DFT results

Q: What does PBE give for LiLaPbP2 (lithium lanthanum lead phosphide) [Pmmm, no. 47] (+1.5% uniaxial strain along [100], other dimensions held)?
A: The average nearest-neighbor distance is 2.714 Å, the minimum first-shell coordination distance d_min of La is 3.152 Å and the d_max from La to its first coordination shell is 3.152 Å.

Q: What does rev-vdW-DF2 give for ordered MoSe0.25Te1.75 [P3m1, no. 156] (+1.5% biaxial strain in the (0001) plane, other dimensions held)?
A: The average nearest-neighbor distance is 2.713 Å, the minimum first-shell coordination distance d_min of Te is 2.736 Å and the d_max from Te to its first coordination shell is 2.746 Å.

Q: What does r2SCAN give for ZrVP (zirconium vanadium phosphide) [Pnma, no. 62] (-1.5% biaxial strain in the (100) plane, other dimensions held)?
A: The average nearest-neighbor distance is 2.491 Å, the minimum first-shell coordination distance d_min of V is 2.411 Å and the d_max from V to its first coordination shell is 2.585 Å.

Q: What does PBE give for HfZr2NbO8 [I-4] (-3% uniaxial strain along [001], other dimensions held)?
A: The average nearest-neighbor distance is 2.043 Å, the minimum first-shell coordination distance d_min of Nb is 1.989 Å and the d_max from Nb to its first coordination shell is 1.989 Å.